Computed values

adsorbed SiH4 on Si-terminated TaSi2(10-12) carrying 7.9 pre-adsorbed Br per nm², surface cell area 1.53 nm²
functional: rev-vdW-DF2
remark: the surface itself rearranges; it may split as it lands; the layer has a lower arrangement that the search missed; may include a further rebuilding of the surface
sum of net atomic Bader charges over the adsorbate: 0.00 e
change in surface work function after adsorption: -0.01 eV
highest unscaled harmonic adsorbate frequency ω_max: 2179 1/cm

an O vacancy near the interface of HfO2/SiO2 on Si(001) (model 2), 0.3 Å into the amorphous HfO2 from interface 3, the second interface of SiO2 with HfO2, at a site bonded to 3 Hf
functional: HSE06 hybrid DFT
remark: one site in one model; shallow levels aren't counted; the defect moves or rebonds away from this site; a lower structure may be missing
single stable charge state over the full range of EF in the Si gap: 2 e

fluorinated (010) surface of β-Ga2O3, with terminal and bridging F at 2.9 and 8.7 nm⁻² respectively, etch step *GaF3 + HCl(g) → *GaF3-Cl + H (on 1 O), where Cl is shared with Ga (HCl splitting its H-Cl bond), 1.37 nm² surface cell
functional: r2SCAN+rVV10
remark: the surface is metastable, as it has a lower form
ΔE_ZPE, adsorbed reactant to TS: -0.05 eV
ZPE correction to ETS (referenced to the separated reactants): 0.01 eV
zero-point energy correction to the adsorption energy prior to reaction: 0.06 eV

TS of Zr–O bond cleavage by OH⁻ in water, for the Zr(OH)3–OZr(OH)3 cluster model of ZrO2, 1 further explicit water, etchant at 1 mol/L, hydrolysis; at this point: Zr-O breaks
functional: ωB97M-V/SMD//B3LYP-D4
Zr–O(leaving group) Wiberg bond index: 0.05
intrinsic atomic orbital partial charge on the central zirconium atom: 1.80 e
IAO charge q(O) of the leaving atom: -0.89 e

AlN, nearest-neighbor Li_Al–Va_N pair, charge 0, spin 1/2, about Cs symmetry, nucleus: Al with 3 N at 1.84 to 1.85 Å, with the most spin, mean of 2 alike
functional: HSE06 hybrid DFT
aluminum-27 nuclear quadrupole coupling eQV_zz/h: 21.4 MHz
η_EFG: 0.10
spin-up minus spin-down electron count in the atom's Voronoi cell: 0.238 electrons
l = 0 projected spin population in the atom's PAW sphere: 0.010 electrons
Np↑ − Np↓ in the atom's PAW sphere: 0.035 electrons
d-projected spin magnetization within the atom's PAW sphere: 0.008 electrons

elementary step CH3CH2I* → CH3CHI* + H* on CH2CHCH2-covered Rh(111) with 3.0 preadsorbed CH2CHCH2 per nm², surface cell area 1.01 nm²
functional: RPBE//rev-vdW-DF2
remark: not checked against measurements; the layer rearranges into a higher form than its reference, and a lower one may exist; an adsorbed state may be short-lived
reaction energy at infinite separation of the adsorbed species: 1.15 eV

a-In–Ga–Zn–O with cation ratio In:Ga:Zn = 2:3:1, Ga atom (bonded to 4 O; 3.39 Å from the defect) at interstitial H (charge -1; as a hydroxyl; nearest metals Ga at 2.5 Å, In at 2.6 Å, In at 2.7 Å, In at 3.0 Å and In at 3.2 Å)
functional: HSE06 on r2SCAN geometries
remark: such values missed their lab check; a learned potential made the glass; it may ionize in a larger cell; metals trap two of the electrons, and in HSE06 such forms are almost never as stable as charge +1
⁷¹Ga quadrupolar coupling constant C_Q: -19.3 MHz

additional adsorbed Cl atom on IrSi(011) (setting b < a < c) with Si termination and a precoverage of 7.6 Cl per nm², surface cell area 1.57 nm²
functional: RPBE//rev-vdW-DF2
remark: the same calculation in rev-vdW-DF2 missed its lab check on clean surfaces; the layer rearranges into a higher form than its reference, and a lower one may exist
adsorption energy E_ads (negative = bound): -1.64 eV
change in E_ads with respect to the pristine surface (positive = less strongly bound): 1.66 eV

clean GaN(10-10) surface, surface Ga atom (bonded to 3 N, and to Cl of the adsorbate; 0.1 Å below the adsorbate-free surface's top heavy atom; one of 2 alike) beside intact adsorbed HfCl4, adsorbed at an areal density of 1.01/nm²
functional: PBEsol ΔSCF on r2SCAN+rVV10 geometries
remark: its lab check passed, but had no case like this; its calibration, in a metal, may not carry over
BE(Ga 2p3/2) relative to E_vac of the surface prior to adsorption (single-line experimental calibration): 1122.42 eV

SiO2 on fully strained Si0.75Ge0.25(110) (a∥ = a_Si), Si dangling bond (backed by three Si, a centre of the Pb family) with added OH near the interface, distance from interface 1 into the Si0.75Ge0.25: 1.0 Å
functional: r2SCAN meta-GGA
remark: one site in one model; the site was built around H, so may be tight; a lower structure may be missing; its depth differs with its charge; not checked against measurements
ΔE_pass vs. O2 and H2 molecules, Fermi level at the Si0.75Ge0.25 midgap (exothermic < 0): -4.21 eV
reaction energy for defect + H2O → passivated defect + 1/2 H2 (negative if exothermic), Fermi level at midgap of Si0.75Ge0.25: -1.73 eV

amorphous In-Ga-Zn oxide (In:Ga:Zn = 1:3:6), Ga atom (neighbours O at 1.80, 1.80 and 1.80 Å; H at 1.68 Å; nearest metal Ga at 3.03 Å; 1.68 Å from the defect) at an O vacancy holding one H (charge +1; as H on metal; the missing O was bonded to 2 Ga and 1 Zn; nearest metals Ga at 1.8 Å, Ga at 1.8 Å, Zn at 2.6 Å, Zn at 3.2 Å and Ga at 3.4 Å)
functional: r2SCAN ΔSCF
remark: not checked against measurements; a learned potential made the glass; without the cell's charged background, about 0.2 eV higher per unit of positive charge
Ga 2p binding energy relative to the average for gallium in the defect-free film: 0.14 eV

pristine iridium (111) substrate, C atom (bonded to H and 2 C, and to Ir of the surface; C-C 1.48 to 1.51 Å, C-surface Ir 2.10 Å; one of 2 alike) of intact adsorbed (1,3-cyclohexadiene)(methylcyclopentadienyl)iridium, adsorbed at an areal density of 0.98/nm²
functional: RPBE ΔSCF on r2SCAN+rVV10 geometries
remark: its lab check passed, but had no case like this; partly dissociated, with a bond stretched by over 18%
C 1s core-level binding energy relative to EF (calibrated against one experimental peak): 283.66 eV

chlorine interstitial defect in a-In-Ga-O, In/Ga = 2/1, at a site where it is a chloride anion at net charge -1, Cl bound to In neighbors at 2.49 and 2.86 Å, electron chemical potential at the CBM, μ_Cl = ½μ(Cl2)
functional: HISS
remark: a learned potential made the glass; not checked against measurements; one site in one model
formation energy at charge -1: -1.08 eV

ZnO in P63mc, hexagonal, wurtzite, [0001] tension at a fixed hydrostatic pressure of 8 GPa, other stress components relaxed, stress and strain relative to the hydrostatic state
functional: r2SCAN meta-GGA
[2-1-10] lateral strain at a longitudinal tensile strain of 15%: -4.9 %
[2-1-10] lateral strain at a longitudinal tensile strain of 17.5%: -5.5 %
[2-1-10] lateral strain at a longitudinal tensile strain of 20%: -5.8 %
[2-1-10] lateral strain at a longitudinal tensile strain of 22.5%: -5.7 %
[2-1-10] lateral strain at a longitudinal tensile strain of 23.8%: -5.4 %
[2-1-10] lateral strain at a longitudinal tensile strain of 25%: -3.8 %

InGaZnO4 in P2/m, monoclinic, nearest-neighbor Al_Ga–Va_Ga pair, cation-ordered cell, M = 1 μB at charge -2, M = 0 μB at charge -3, metastable structure in charge state -3
functional: r2SCAN meta-GGA
remark: this method missed its lab check
(2−/3−) defect level above the top of the valence band: 1.00 eV
(2−/3−) defect level below the bottom of the conduction band: 0.79 eV

zinc-blende InP in F-43m, Mg on In's site next to P on In's site, charge 0, spin 1/2, about C1 symmetry, nucleus: In with 4 P at 2.54 to 2.61 Å, 6.43 Å from the atom with the most spin
functional: PBEsol on HSE06 geometries
remark: the isotropic part lacks core polarization
¹¹⁵In isotropic hyperfine constant: 134 MHz
axial component of the ¹¹⁵In hyperfine tensor, (A∥ − a_iso)/2: 5.66 MHz